DFT results

When cubic In4Sb3P (P-43m, No. 215) is calculated with r2SCAN+rVV10, the density is 5.52 g/cm³, the energy above competing phases is 34 meV/atom and the cohesive energy is 3.02 eV/atom. We ran r2SCAN on corundum-type Mg4Ta2O9 and found that its net magnetic moment is 0.00 μB/atom. When monoclinic Cs2Na(CO3)F (C2, No. 5) is calculated with r2SCAN, the net magnetic moment is 0.00 μB/atom. We ran r2SCAN on rhombohedral HfNbC2 (R-3m, No. 166) and found that its net magnetic moment is 0.00 μB/atom. When cubic CaY2O4(310) (Fd-3m, No. 227) is calculated with r2SCAN, the surface energy is 1.35 J/m2. When orthorhombic Ca7Ge3N2 (Cmmm, No. 65) is calculated with r2SCAN, the bulk modulus is 53 GPa. We ran r2SCAN on monoclinic SrLaMnSbO6 (P2_1, No. 4) and found that its shear modulus is 64 GPa and its Young's modulus is 167 GPa. When cubic FeNi7 (Fm-3m, No. 225) is calculated with r2SCAN, the mass that the first step takes up as S is 18.3 %. When ZrRhSb (F-43m) is calculated with r2SCAN+rVV10, the volume is 20.6 Å³/atom. When orthorhombic Sr2GdCu3O7 (Pmmm, No. 47) is calculated with r2SCAN+DMFT at 600 K, the magnetic ions' share of the states at the poorer edge of the gap by DMFT, taken as 0 if there is no gap or a wide band sets it is 0.00 %. When TiCoRuGa (F-43m) is calculated with r2SCAN, the calculated band gap is 0.00 eV. We ran r2SCAN on trigonal NiPdSn2 (P-3m1, No. 164) and found that its formation energy is -0.34 eV/atom. We ran HSE06 on tetragonal Be2SnGeAs4 (I-4, No. 82) and found that its formation energy is -0.24 eV/atom. When the (011) surface of Hf3SiC (Cmcm) is calculated with r2SCAN, the surface energy is 2.21 J/m2. When tetragonal CsCu2P(112) (I4_1/amd, No. 141) is calculated with r2SCAN+rVV10, the surface energy is 0.69 J/m2. When triclinic Cu5V2O10 (P-1, No. 2) is calculated with r2SCAN+U, the shear modulus is 41 GPa and the Young's modulus is 107 GPa.